Calculated properties

[LDA] cubic Ni1 Pt2 Ru1 in Fm-3m, no. 225, on the lattice of RuNiAl2: magnetic moment = 0.31 μB/atom
[r²SCANh+SOC] orthorhombic Ag1 P3 Si2 in Imm2, no. 44: theoretical minimum direct energy gap = 0.450 eV
[r2SCAN] orthorhombic K2 Mg1 Te2 in Ibam, no. 72, on the lattice of K2CdTe2: lowest Γ-point phonon frequency excluding acoustic modes (imaginary reported as negative) = 45.03 cm^-1, direction-averaged optical dielectric constant = 3.906, directionally averaged long-wavelength refractive index = 1.976
[PET-OMat-S (machine-learned potential)] rhombohedral Mg6 Se1 Te5 in R3, no. 146, +1% biaxial strain in the (10-10) plane (remark: without LO-TO splitting): highest Γ-point phonon frequency = 263 cm^-1